At the HSE06 + one-dimensional multiphonon theory level, a vacancy of Hf in monoclinic HfO2 (P21/c) (net spin 0 μB at charge -2 and 1 μB at charge -3, in a metastable form at charge -2) (remark: one charge is never the lowest (negative U); the carrier changes its orbital on the way; one vibration describes it poorly; the host also self-traps holes; other routes probably dominate; such values missed their lab check badly, and real capture can be far faster) shows a hole trapping cross-section at 300 K, direct multiphonon mechanism, trap charge -3 before capture of 2.2e-16 cm², a hole trapping cross-section at 150 K, direct multiphonon mechanism, trap charge -3 before capture of 3.9e-17 cm², a hole trapping cross-section at 450 K, direct multiphonon mechanism, trap charge -3 before capture of 4.6e-16 cm², a direct multiphonon hole capture coefficient at 300 K for the defect in charge state -3 of 1.5e-09 cm³/s and an activation energy of the hole capture cross section near 300 K for charge state -3 of 0.06 eV.